Crystal  Symmetry  Case  Method  Remark  Result
NiAs-type CrTe  P63/mmc  (10-10) surface, 14.0 Å film  PBEsol  -  magnetic moment per atom 1.85 Bohr magnetons per atom
(110) NaLiCl2 surface  P4/mmm, tetragonal  10.7 Å film  revPBE  doubtful: it includes the strain energy of another functional's geometry  specific surface energy 0.00 J m⁻²